- low-density amorphous InGaZnO4 (5.24 g/cm³), Ga atom (bonded to 4 O; 3.77 Å from the defect) at an O vacancy holding one H (charge -1; as H on metal; the missing O was bonded to 1 In, 1 Ga and 1 Zn; nearest metals Ga at 1.8 Å, Zn at 2.1 Å, In at 2.3 Å, Zn at 2.9 Å and Zn at 3.2 Å): r2SCAN (remark: such values missed their lab check; a learned potential made the glass; it may ionize in a larger cell; metals trap two of the electrons, and in HSE06 such forms are almost never as stable as charge +1) quadrupole coupling C_Q of ⁷¹Ga 15.2 MHz, field-gradient asymmetry η 0.37